formula & symmetry & system & theory & remark & result \\
\hline
gaseous HfH(NMe2)2⁺ & - & singlet, cation of: bis(dimethylamido)hydridohafnium & ωB97X-D3(BJ) & - & Hf Hirshfeld charge 1.01 e; Hirshfeld charge of the monatomic H ligand on the Hf center -0.16 e; Hirshfeld charge q(NMe2) of each dimethylamido ligand 0.07 e \\
PtSi & Pnma & free-standing 0.54 nm thick (010) film, 3 atomic layers & RPBE on rescaled r2SCAN geometries & this method missed its lab check on elements' work functions & workfunction ϕ 4.73 eV \\
AlN$_2$Ti & I4$_1$/amd & Na interstitial (Na$_{i}$), alloy with ordered site occupancies & PBEsol on r2SCAN geometries & not checked against measurements; a lower, disordered structure isn't counted; it pushes an atom of Al off its site & solution energy of Na relative to bulk Na 9.41 eV \\
rutile germanium dioxide & P4$_2$/mnm & vacancy on the Ge sublattice (VGe), q = 0, S = 1, approx. Cs point group & r2SCAN on HSE06 geometries & such values missed their lab check; a lower, rearranged state exists; the state is in doubt; the ground state is unsure; not corrected for spin contamination & D$_{SS}$ 52927 MHz; magnitude of the zero-field splitting parameter E (spin-spin contribution only) 175 MHz \\